Simulation summary

a regular Ge-Ge bond with added H and F near the interface of GeO2 on Ge(001), 1.1 Å into the Ge from interface 1 / HSE06 (remark: one site in one model) / net spin moment of the cell at charge 0: 0.00 Bohr magnetons
substitutional carbon on the silicon site in the vicinity of the polar-face 4H-SiC/SiO2 interface, 0.9 Å into the amorphous SiO2 from interface 2, the C face, (000-1), of 4H-SiC against SiO2, at a site bonded to 1 C + 3 O / HSE06 (remark: one site in one model) / net spin moment of the cell at charge 0: 0.00 Bohr magnetons / C–O bond length, the shortest bond of the C atom, in charge state 0: 1.377 Å / IAO charge of the C atom, charge state 0: 0.63 e